Computed values

a mean-field microkinetic model on RPBE//rev-vdW-DF2 (worse than guessing on published processes) run on thermal ALD of Ru on Ru(0001) using (ethylbenzene)(1,3-cyclohexadiene)Ru(0) followed by O3, doses: 10 Pa for 2 s then 100 Pa for 10 s, with 5 s purges, PhEt: ethylbenzene, chd: 1,3-cyclohexadiene (remark: this model missed its lab check; the model has no sink for the precursor's carbon, so any that stays limits growth; etching; that may be false, as this functional puts deposition too far uphill; etching may be this functional's error) finished: net growth per cycle (GPC) of Ru at 400 °C = -1.1 atoms/nm²